biaxially strained (+1.5%) clean Si(001)-(2×1), neutral N atom on Si's site, 2.44 nm² supercell / RPBE//r2SCAN+rVV10 (remark: r2SCAN+rVV10 missed its lab check; includes a rearrangement of the surface) / segregation energy to the first (top) atomic layer from the 9th (negative = energetically favored) -2.24 eV / energy of the atom in the third layer between the dimer rows relative to the ninth layer 0.21 eV / segregation energy to the 3rd atomic layer from the 9th, under a dimer row (negative = energetically favored) -1.38 eV / E_seg(9→4), inter-row site, negative = favourable 0.01 eV / segregation energy from the ninth to the fourth atomic layer (under a dimer row), negative if favourable -1.63 eV / segregation energy from layer 9 to layer 6, negative if favorable -0.01 eV
clean Ge(001)-2×1, neutral Se atom on Ge's site, 1.28 nm² cell / RPBE//r2SCAN+rVV10 (remark: r2SCAN+rVV10 missed its lab check; may include the trapping of the dopant's carrier) / segregation energy to the first (top) atomic layer from the 9th (negative = energetically favored) -2.60 eV / energy of the atom in the second layer relative to the ninth layer -1.13 eV / energy of the atom in the third layer between the dimer rows relative to the ninth layer -0.43 eV / segregation energy to the 3rd atomic layer from the 9th, under a dimer row (negative = energetically favored) -1.00 eV / E_seg(9→4), inter-row site, negative = favourable -0.38 eV / segregation energy from layer 9 to layer 6, negative if favorable -0.17 eV
3C-SiC(001) 2×1 covered by H, neutral Sn atom on Si's site, 1.52 nm² supercell / ωB97M-V//r2SCAN+rVV10 (remark: r2SCAN+rVV10 missed its lab check) / segregation energy to the first (top) atomic layer from the 9th (negative = energetically favored) -1.45 eV / energy of the atom in the third layer between the dimer rows relative to the ninth layer -0.20 eV / segregation energy to the 3rd atomic layer from the 9th, under a dimer row (negative = energetically favored) 0.00 eV
clean Si(001)-2×1, strained by −3.0% in its plane, neutral Al atom on Si's site, 2.22 nm² cell / r2SCAN+rVV10 (remark: this method missed its lab check; may include the trapping of the dopant's carrier) / segregation energy to the first (top) atomic layer from the 9th (negative = energetically favored) -1.15 eV / energy of the atom in the third layer between the dimer rows relative to the ninth layer -0.36 eV / E_seg(9→4), inter-row site, negative = favourable -0.22 eV / segregation energy from layer 9 to layer 6, negative if favorable -0.04 eV